DFT-r2SCAN run on ZrTi2Ni3Si3 (space group P3m1, No. 156) finished: volume = 14.9 Å³ per atom